Calculated properties

When a neutral Th-on-K antisite (4-fold site) in K4ThO4 in C2/m (27-atom cell, from the pure elements) is calculated with r2SCAN (remark: doubtful), the E_form is -2.97 eV.
We ran HSE06 on a neutral Al vacancy (next to 2 As and 2 Sb) in In3Al3As2Sb4 in Cm (36-atom cell, from the pure elements) (remark: doubtful: it includes the strain energy of another functional's geometry) and found that its E_form is 3.04 eV.
We ran rVV10 on the point defect Mg_Cd× in orthorhombic MgCd₂SnO₄ in Amm2 (32-atom host supercell, chemical potentials taken from the elemental phases) (remark: doubtful: a label or description may not fit the structure that was computed) and found that its E_form is -3.01 eV.
When the point defect Ir_Ta× in hexagonal Ta₂IrAl₃ in P6₃/mmc (36-atom host supercell, chemical potentials taken from the elemental phases) is calculated with rev-vdW-DF2 (remark: doubtful: it includes the strain energy of another functional's geometry), the E_form is 0.18 eV.
When the point defect Vac_Ag× in rhombohedral Ag₃TaSSe₃ in R3m (32-atom host supercell, chemical potentials taken from the elemental phases) is calculated with HSE06 (remark: doubtful: it includes the strain energy of another functional's geometry), the E_form is 1.43 eV.
We ran PET-OMat-S (machine-learned potential) on the point defect Vac_C× in tetragonal Y₂FeZnC in P4/mmm (30-atom host supercell, chemical potentials taken from the elemental phases) and found that its E_form is 1.80 eV.
When the point defect Vac_U× in alpha-UH₂O₄ (56-atom host supercell, chemical potentials taken from the elemental phases) is calculated with r2SCAN-L (remark: doubtful: it includes the strain energy of another functional's geometry), the E_form is 15.78 eV.
We ran r2SCAN on the point defect Vac_As× (site 3 of 5) in rhombohedral Al₇As₅Sb₂ in R3m (42-atom host supercell, chemical potentials taken from the elemental phases) and found that its E_form is 4.63 eV.
When the point defect Vac_Ba× (14-fold site) in orthorhombic Ba₅Pd₂Bi in Fmmm (32-atom host supercell, chemical potentials taken from the elemental phases) is calculated with vdW-DF3-opt2 (remark: doubtful: it includes the strain energy of another functional's geometry), the E_form is 0.65 eV.
We ran PBEsol on the point defect Vac_Cs× in triclinic CsGeBrI₂ in P1 (30-atom host supercell, chemical potentials taken from the elemental phases) (remark: doubtful) and found that its E_form is 3.49 eV.
When a neutral Ti-on-Hf antisite in HfTi6Sn4 in R-3m (44-atom cell, from the pure elements) is calculated with r2SCAN, the E_form is 0.43 eV.
When the point defect Vac_N× (site 1 of 2) in trigonal Y₃Zr₂N₄ in P-3m1 (36-atom host supercell, chemical potentials taken from the elemental phases) is calculated with HSE06 (remark: doubtful: it includes the strain energy of another functional's geometry), the E_form is 4.05 eV.
When the point defect Alᵢ× in rhombohedral MnPt₂Al₄ in R-3m (28-atom host supercell, chemical potentials taken from the elemental phases) is calculated with r2SCAN, the E_form is 2.02 eV.
When the point defect Vac_Nb× (4-fold site) in tetragonal Nb₃Ge₂ in P4/mbm (Ge-rich case, periodic cell with 30 atoms) is calculated with HSE06 (remark: doubtful: it includes the strain energy of another functional's geometry), the E_form is 1.25 eV.
When the point defect Scᵢ× in hexagonal ScCuIn in P6₃/mmc (36-atom host supercell, chemical potentials taken from the elemental phases) is calculated with MACE-MPA-0 (machine-learned potential), the E_form is 1.40 eV.
We ran LDA on the point defect As_P× (site 1 of 2) in triclinic In₃Ga₅P₂As₆ in P1 (32-atom host supercell, chemical potentials taken from the elemental phases) (remark: doubtful: it includes the strain energy of another functional's geometry) and found that its E_form is 0.06 eV.
When the point defect Al_Ge× in trigonal EuAl₂Ge₂ in P-3m1 (30-atom host supercell, chemical potentials taken from the elemental phases) is calculated with HSE06 (remark: doubtful: it includes the strain energy of another functional's geometry), the E_form is 1.66 eV.
When the point defect Vac_F× (site 5 of 6) in a sheet of MnAs₂F₁₂ (45-atom host supercell, chemical potentials taken from the elemental phases) is calculated with PBEsol, the E_form is 2.77 eV.
When the point defect Teᵢ× in monoclinic TeSe₂ in C2 (Te-rich case, periodic cell with 24 atoms) is calculated with r2SCAN+D3(BJ), the E_form is 1.84 eV.
We ran PBEsol on the point defect Vac_Al× in orthorhombic SrAl₂Te₄ in Cccm (28-atom host supercell, chemical potentials taken from the elemental phases) and found that its E_form is 2.79 eV.
We ran HSE06 on the point defect Vac_Zr× in cubic Zr₄Bi₃ in I-43d (Zr-rich case, periodic cell with 28 atoms) (remark: doubtful: it includes the strain energy of another functional's geometry) and found that its E_form is 0.76 eV.
When the point defect Vac_Pd× in tetragonal WPd₂Ag in P4/mmm (32-atom host supercell, chemical potentials taken from the elemental phases) is calculated with r2SCAN, the E_form is 2.15 eV.
We ran r2SCAN on a neutral Sb vacancy (site 1 of 2) in AuSn5Sb4 in I4/mmm (30-atom cell, from the pure elements) (remark: doubtful) and found that its E_form is 1.00 eV.
We ran r2SCAN+D3(BJ)-ATM on a neutral Nb vacancy (site 1 of 2) in Ti4TaNb3C8 in C2/m (48-atom cell, from the pure elements) and found that its E_form is 5.98 eV.
We ran r2SCAN on the point defect Sb_Bi× (site 1 of 3) in monoclinic Bi₅Sb₇ in Cm (Bi-rich case, periodic cell with 36 atoms) and found that its E_form is 0.06 eV.
We ran LDA on the point defect Vac_Ti× in rhombohedral Ti₂AlC in R-3m (28-atom host supercell, chemical potentials taken from the elemental phases) (remark: doubtful: it includes the strain energy of another functional's geometry) and found that its E_form is 5.34 eV.
When the point defect Vac_Fe× (site 6 of 6) in orthorhombic MnFe₁₄Ga in Cmmm (32-atom host supercell, chemical potentials taken from the elemental phases) is calculated with r2SCAN+rVV10 (remark: doubtful: it includes the strain energy of another functional's geometry), the E_form is 1.96 eV.
We ran PET-MAD-S 1.6 (machine-learned potential) on the point defect Ge_Rh× in tetragonal SrRhIrGe₂ in I-4m2 (25-atom host supercell, chemical potentials taken from the elemental phases) and found that its E_form is 2.50 eV.
When the point defect Vac_O× (site 3 of 8) in monoclinic Cd₃ZnSn₂O₈ in Pm (28-atom host supercell, chemical potentials taken from the elemental phases) is calculated with N12 (remark: doubtful: it includes the strain energy of another functional's geometry), the E_form is 3.34 eV.
When a neutral Ni vacancy (site 1 of 4) in Sc3Ni8Sn in Cm (36-atom cell, from the pure elements) is calculated with PBEsol, the E_form is 1.50 eV.
We ran r2SCAN+rVV10 on a neutral H interstitial in Cs2BaSn2Te4 in C2/m (27-atom cell, from the pure elements) and found that its E_form is 1.11 eV.
When the point defect Cᵢ× in rhombohedral Hf₄MoC₅ in R-3m (30-atom host supercell, chemical potentials taken from the elemental phases) is calculated with r2SCAN, the E_form is 4.43 eV.